Calculated properties

Au_Ru in InRuNb6 [Pm-3] (1 in 4) was studied in LDA, where its average DOS within approximately ±0.4 eV of the Fermi level equals 0.931 states/eV per atom.
Within HISS, Cd_Ga in Ga2Fe6B [P31m] (1 in 6) is found to have an average DOS within approximately ±0.4 eV of the Fermi level of 0.194 states/eV per atom, a spin polarization near the Fermi level of -26.78 %, a M_tot per cell of 48.37 Bohr magnetons and a highest spin moment of any atom of 3.094 Bohr magnetons.
Sn6Ge14As [Cm] (middle pair) was studied in r²SCAN, where its average DOS within approximately ±0.4 eV of the Fermi level equals 0.194 states/eV per atom.
Within GGA-PBEsol, Ru3PuC [Pm-3m] is found to have an average DOS within approximately ±0.4 eV of the Fermi level of 1.690 states/eV per atom, a spin polarization near the Fermi level of 73.97 % and a highest spin moment of any atom of 4.249 Bohr magnetons.
Nb2Sr3O7 [I4/mmm] was studied in optB86b-vdW, where its average DOS within approximately ±0.4 eV of the Fermi level equals 0.232 states/eV per atom.
Within r2SCAN+SOC, Zn_Pt (site 1 of 7) in Al5Pt11 [P2/m] (1 in 22) is found to have an average DOS within approximately ±0.4 eV of the Fermi level of 0.243 states/eV per atom.
PtCaGe [P2_1/c] was studied in HISS, where its average DOS within approximately ±0.4 eV of the Fermi level equals 0.183 states/eV per atom.
Within GGA-PBEsol, Sc_Ti (site 2 of 2) in CrTi3C4 [R-3m] (1 in 12) (remark: doubtful: the cells may differ in a second way, such as a distortion that only some of them made, so their differences needn't come from the stated change) is found to have an average DOS within approximately ±0.4 eV of the Fermi level of 0.372 states/eV per atom, a spin polarization near the Fermi level of 6.13 %, a M_tot per cell of 0.993 Bohr magnetons and a highest spin moment of any atom of 0.316 Bohr magnetons.
Within r²SCAN, Hg_Au (next to 7 Au and 3 In) in In3Au7 [P-3c1] (1 in 42) is found to have an average DOS within approximately ±0.4 eV of the Fermi level of 0.241 states/eV per atom.
A neutral Ge vacancy in La5Ge2Te [Fmmm] (32-atom cell) was studied in GGA-PBEsol, where its average DOS within approximately ±0.4 eV of the Fermi level equals 1.203 states/eV per atom.
Within r²SCAN, Sc5GeSe5 [C2/m] is found to have an average DOS within approximately ±0.4 eV of the Fermi level of 0.242 states/eV per atom, a Voigt–Reuss–Hill shear modulus of 50.34 GPa, a VRH Young's modulus of 122.7 GPa, a Hill-averaged Poisson ratio of 0.219, a longitudinal wave speed cL in a polycrystal of 5.439 km s⁻¹ and a transverse sound velocity vt of the polycrystalline aggregate of 3.263 km s⁻¹.
Pb_In (site 2 of 4) in In5Rh [Pmma] (1 in 20) was studied in optB88-vdW, where its average DOS within approximately ±0.4 eV of the Fermi level equals 0.380 states/eV per atom.
Within r²SCAN, As_Sb (5-fold site) in Ti2CuSb3 [P-4m2] (1 in 12) is found to have an average DOS within approximately ±0.4 eV of the Fermi level of 0.650 states/eV per atom.
Ag_Cu in Al6Cu2Ru [P-3m1] (1 in 8) was studied in WC, where its average DOS within approximately ±0.4 eV of the Fermi level equals 0.379 states/eV per atom.
Within r²SCAN, Ti2Ir2Co2GaAl [P-4m2] is found to have an average DOS within approximately ±0.4 eV of the Fermi level of 0.297 states/eV per atom, a spin polarization near the Fermi level of 94.03 % and a highest spin moment of any atom of 1.249 Bohr magnetons.
Within rev-vdW-DF2, Si_Sb in A15 V3Sb [Pm-3n] (1 in 8) is found to have an average DOS within approximately ±0.4 eV of the Fermi level of 0.972 states/eV per atom.
InIr4Sr2Sb3 [P-4m2] was studied in r2SCAN+SOC, where its average DOS within approximately ±0.4 eV of the Fermi level equals 0.521 states/eV per atom.
A freestanding sheet of BiPd5Se2 was studied in optB88-vdW, where its average DOS within approximately ±0.4 eV of the Fermi level equals 0.593 states/eV per atom.
Within GGA-PBEsol, Pt_Rh (site 3 of 3) in Rh3La [C2/m] (1 in 27) is found to have an average DOS within approximately ±0.4 eV of the Fermi level of 0.978 states/eV per atom.
Within HSE, O_i^0 in MoW [R3] (32-atom cell) is found to have an average DOS within approximately ±0.4 eV of the Fermi level of 0.397 states/eV per atom.
Within SCAN+rVV10, Ar_i^0 in AlZnBa4 [P4/mmm] (24-atom cell) is found to have an average DOS within approximately ±0.4 eV of the Fermi level of 0.846 states/eV per atom.
Within r²SCAN, a neutral Ag-on-La antisite in La2AgBi [P4/mmm] (32-atom cell) is found to have an average DOS within approximately ±0.4 eV of the Fermi level of 0.764 states/eV per atom.
Mo4Ni3CrB4 [Aem2] was studied in HSE, where its average DOS within approximately ±0.4 eV of the Fermi level equals 0.437 states/eV per atom.
Within HSE, a neutral Ti vacancy (next to 1 N and 2 O) in Ti8N4O [P-4m2] (26-atom cell) is found to have an average DOS within approximately ±0.4 eV of the Fermi level of 0.414 states/eV per atom.
In3Au3Sr [Pmmn] was studied in r²SCAN (remark: doubtful), where its average DOS within approximately ±0.4 eV of the Fermi level equals 0.365 states/eV per atom.
Within r²SCAN, Sn_Ge in AlCoGe [P4/nmm] (1 in 8) is found to have an average DOS within approximately ±0.4 eV of the Fermi level of 0.359 states/eV per atom, a spin polarization near the Fermi level of 15.68 %, a M_tot per cell of 4.696 Bohr magnetons and a highest spin moment of any atom of 0.700 Bohr magnetons.
Within r²SCAN, Fe_Ti (14-fold site) in Ti4HfN [P-1] (1 in 24) is found to have an average DOS within approximately ±0.4 eV of the Fermi level of 0.845 states/eV per atom, a spin polarization near the Fermi level of 0.80 %, a M_tot per cell of 2.733 Bohr magnetons and a highest spin moment of any atom of 2.546 Bohr magnetons.
Si_Al (site 1 of 2) in Al2NbTi [I-4m2] (1 in 18) was studied in r²SCAN, where its average DOS within approximately ±0.4 eV of the Fermi level equals 0.613 states/eV per atom.
Within GGA-PBEsol, the (11-20) face of HfPo [P6_3/mmc] (3.7 Å film) is found to have an average DOS within approximately ±0.4 eV of the Fermi level of 1.466 states/eV per atom.
Al_Zn in ZnScMg2 [P4mm] (1 in 8) was studied in HSE, where its average DOS within approximately ±0.4 eV of the Fermi level equals 0.480 states/eV per atom.
Within r²SCAN, Sn2Zn2CaSr [P3m1] is found to have an average DOS within approximately ±0.4 eV of the Fermi level of 0.125 states/eV per atom.
Sn2YCa [P4/mmm] was studied in r²SCAN, where its average DOS within approximately ±0.4 eV of the Fermi level equals 0.544 states/eV per atom.